NbIBr3 (C2) by r2SCAN meta-GGA -> electronic permittivity by r2SCAN 6.00